First-principles data

Q: What does r2SCAN+rVV10 give for the band of the torsion of OH bonded to Hf (mixed with the bend of OH bonded to Hf and Si; one mode per cell) at the reacting site after the step O-HfCl2(OH)* + H2O → O-HfCl(OH)2* + HCl (earlier: HfCl4 binds at O-H and loses Cl as HCl, then H2O replaces the grafted group's Cl with OH, releasing HCl) on hydroxylated α-cristobalite SiO2(101) (single silanols, 4.9 OH/nm²) (1.6 nm² cell) (remark: the product may have lower forms; less sure, as it couples to atoms that were held)?
A: The proportion of the band due to the named motion is 46 %.